r2SCAN predicts that an In atom (bonded to 6 O; to 5 O without the defect; 3.24 Å from the defect) at interstitial H (charge -1; as H on metal; nearest metals Ga at 1.7 Å, Zn at 1.8 Å, Ga at 2.5 Å, In at 2.9 Å and In at 3.2 Å) in amorphous InGaZnO4 cooled from the melt at 3 K/ps (remark: such values missed their lab check, which had only other elements; a learned potential made the glass; usually not the lowest form at this charge) has a quadrupole coupling C_Q of ¹¹⁵In of 249 MHz and a field-gradient asymmetry η of 0.66.